According to BEEF-vdW, orthorhombic CoPd2Cu3Sn2 (Pmmm) (remark: doubtful: it includes the strain energy of another functional's geometry) has an energy of mixing from Co3Cu3Sn2 and Pd3Cu3Sn2 in the Pmmm structure of 27.33 meV/atom.